DFT results

Crystal  Space group  Case  Theory  Remark  Result
gas-phase dissociation Pt(MeCp)Me2(NH2) → Pt(MeCp)Me2 + NH2  -  -  ωB97M-V//ωB97X-D3(BJ)  not checked against measurements  bond cleavage energy at 0 K 2.08 eV
SiMe2Cl2 adsorbed on bare monoclinic ZrO2(-111)  -  coverage 0.75 per nm², intact  ωB97M-V//r2SCAN+rVV10  not checked against measurements; at best metastable, as a reacted form is lower in r2SCAN+rVV10  E_slab+ads − E_slab − E_ads,free -0.95 eV
dried amorphous SiO2 surface with strained, exposed Si and a free OH density of 1.4 nm⁻²  -  N atom (bonded to 2 C and Sn, and to Si of the surface; one of 2 alike) of intact adsorbed Sn(NMe2)4, adsorbed at an areal density of 0.69/nm²  HSE06 ΔSCF on r2SCAN+rVV10 geometries  its lab check passed, but had no case like this; one small patch, and a learned potential made the glass; the surface is metastable, as it has a lower form  N 1s BE (vs. E_vac of the adsorbate-free surface, one-point calibration to experiment) 405.17 eV
Si2H6 adsorbed on Rh(111) precovered with 2.5 Me-amd per nm²  -  1.57 nm² cell, Me-amd: N,N'-dimethylacetamidinate  r2SCAN+rVV10//rev-vdW-DF2  the same calculation in rev-vdW-DF2 missed its lab check on clean surfaces; it may split as it lands; the slab's lower magnetic state isn't used  chemisorption or physisorption energy (negative if bound) -0.28 eV
interstitial Cl in amorphous In-Ga-Zn oxide (In:Ga:Zn = 2:3:1)  -  mean over sites  HSE06 (relaxed in HSE06) + transition-state theory with r2SCAN prefactors  a learned potential made the glass; not checked against measurements; a lower hop is often missed; one hop doesn't show how mobile it is  log₁₀(k/s⁻¹) for the lowest-barrier Cl hop to another site, q = -1, 100 °C -2.4; log₁₀(k/s⁻¹) for the lowest-barrier Cl hop to another site, q = -1, 250 °C 1.9; log₁₀(k/s⁻¹) for the lowest-barrier Cl hop to another site, q = -1, 400 °C 4.4
sinoite (N2OSi2)  -  diffusion of interstitial nickel, path: the lowest for long-range travel along one line, charge 0  DFT-r2SCAN  a rival form or path lies close; it may have changed its form; not checked against measurements  hopping barrier for (001) biaxial strain of -2% 0.808 eV
Ir in place of one W atom 1.5 Å below the W(100) surface  -  -  rev-vdW-DF2  -  height h of Ir above the top atoms of the bare surface -1.25 Å; Ir displacement from the ideal lattice site 0.40 Å; r(Ir–nearest W) 2.57 Å; atoms-in-molecules (AIM) charge of iridium -1.09 e; maximum host-atom displacement Δr_max 0.47 Å
amorphous oxide with a metal composition of In:Ga:Zn = 1:4:1  -  O atom (neighbours Ga at 1.80 Å (which has 4 O), Zn at 1.91 Å (4 O), In at 2.39 Å (5 O)), sample 8, generated by quenching, no defect introduced, smeared by 1 eV, energy axis anchored to the peak position measured for ZnO  r2SCAN with a full core hole  such values missed their lab check; a learned potential made the glass  5th peak energy in O K-XANES (of 5 peaks) 545.5 eV
reactant complex of the gas-phase oxidative addition Ru(dmbd)(CO)2 + PH3 → RuH(dmbd)(PH2)(CO)2  -  singlet; dmbd: 2,3-dimethylbutadiene  ωB97M-V//ωB97X-D3(BJ)  not checked against measurements  ΔH(298 K) relative to separated reactants -154.9 kJ/mol
reactant complex of the gas-phase abstraction Sc(MeCp)3 + OH → Sc(cyclo[C(CH2)CHCHCHCH])(MeCp)2 + H2O  -  S = 1/2  ωB97M-V//ωB97X-D3(BJ)  not checked against measurements  ΔH(298 K) relative to separated reactants -242.0 kJ/mol
amorphous HfO2 surface at a coverage of 6.7 OH per nm²  -  F atom (bonded to Si; accepting an H bond from O) of intact adsorbed SiF2, adsorbed at an areal density of 0.84/nm²  PBEsol ΔSCF on r2SCAN+rVV10 geometries  not checked against measurements; one small patch, and a learned potential made the glass  F 1s binding energy minus that of F bonded to Si in gaseous SiF2 -2.87 eV
GaN  No. 186  substitutional Sc on the Ga site at a perfect basal ⟨a⟩ screw dislocation, Burgers vector 1/3⟨11-20⟩, line along ⟨11-20⟩, core structure: shuffle set, in the middle of a six-membered ring, one defect per 12.7 Å of line  HSE06 on r2SCAN geometries  the same calculation in r2SCAN missed its lab check in Si  defect–dislocation binding energy for q = 0, positive for attraction 0.99 eV